(110) facet of CuCl, reaction Cu* + Cl* + NH3(g) → Cu vacancy + Cu(NH2)(g) + HCl(g) at a top Cu atom (originally bonded to 3 Cl), 1.60 nm² cell; HSE06-D3(BJ)//r2SCAN+rVV10 (remark: r2SCAN+rVV10 missed its lab check on which materials etch; the whole slab distorted, so it may not be the real surface); total reaction energy per atom removed: 4.79 eV
amorphous gallium zinc oxide (Ga:Zn = 1:2 in atomic ratio) with interstitial hydrogen, charge -1, as a hydroxyl whose O is bonded to Ga at 1.94 Å, Zn at 2.04 Å, Zn at 2.18 Å, with the next O 1.72 Å from H; r2SCAN meta-GGA (remark: a learned potential made the glass; this method's wavenumbers just missed their lab check); O-H stretching vibration wavenumber without anharmonic correction: 2960 1/cm; O–H bond distance: 1.005 angstrom; Bader atomic charge of H: 0.63 e
gas-phase protolysis Ru(EtCp)(dmpd) + CH3OH → Ru(CH3O)(dmpd) + EtCpH, EtCpH: 1-ethylcyclopentadiene, dmpd: 2,4-dimethylpentadienyl; transition-state theory with Eckart tunneling on PBE0-D3(BJ)//ωB97X-D3(BJ) (remark: the same calculation in ωB97M-V missed its lab check on rates); log₁₀ of the second-order rate constant (cm³ molecule⁻¹ s⁻¹) in the infinite-pressure limit at 100 °C: -36.9; log₁₀ of the second-order rate constant (cm³ molecule⁻¹ s⁻¹) in the infinite-pressure limit at 200 °C: -31.9; log₁₀ of the second-order rate constant (cm³ molecule⁻¹ s⁻¹) in the infinite-pressure limit at 300 °C: -28.9; log₁₀ of the second-order rate constant (cm³ molecule⁻¹ s⁻¹) in the infinite-pressure limit at 400 °C: -26.7
amorphous In-Ga-Zn oxide (In:Ga:Zn = 2:1:2), In atom (bonded to 5 O; 3.48 Å from the defect) at an O vacancy (charge +2; the missing O was bonded to 2 Ga and 1 Zn; nearest metals Zn at 2.1 Å, Ga at 2.3 Å, Ga at 2.8 Å, Zn at 3.1 Å and In at 3.1 Å); r2SCAN meta-GGA (remark: such values missed their lab check, which had only other elements; a learned potential made the glass); C_Q(¹¹⁵In): -176 MHz; quadrupole asymmetry parameter η: 0.83